Simulation summary

Q: What does r²SCAN+rVV10 give for a H substitutional on Se (H_Se) in triclinic ordered GeSe₀.₇₅S₀.₂₅ (P-1, triclinic) (atomically ordered alloy, substitution at the 2i Wyckoff site, 3 neighbouring Ge atoms, average site–Ge distance 2.57 Å)?
A: The QTAIM charge of the H atom with the defect in the +1 charge state is -0.37 e and the QTAIM charge of the H atom with the defect in the -1 charge state is -0.37 e.